formula & symmetry & functional & result \\
\hline
β-calcium tetraborate & - & r2SCAN meta-GGA & D$_{calc}$ 3.35 g/cm^3; E$_{hull}$ (compound itself excluded from the hull) 2 meV atom⁻¹; crystal binding energy relative to isolated atoms 6.69 eV per atom \\
RaAl$_{2}$Ge$_{2}$ & I4/mmm & r2SCAN meta-GGA & D$_{calc}$ 5.70 g/cm^3; E$_{hull}$ (compound itself excluded from the hull) -106 meV atom⁻¹; crystal binding energy relative to isolated atoms 3.72 eV per atom; N(E$_{F}$) 0.20 per eV per atom \\
NiAs-type platinum monobismuthide & - & r2SCAN meta-GGA & D$_{calc}$ 14.58 g/cm^3; E$_{hull}$ (compound itself excluded from the hull) -54 meV atom⁻¹; crystal binding energy relative to isolated atoms 4.26 eV per atom; N(E$_{F}$) 0.44 per eV per atom \\
CeZrSb & P4/nmm & r2SCAN+rVV10 & D$_{calc}$ 7.13 g/cm^3; E$_{hull}$ (compound itself excluded from the hull) 20 meV atom⁻¹; crystal binding energy relative to isolated atoms 5.27 eV per atom; N(E$_{F}$) 0.60 per eV per atom \\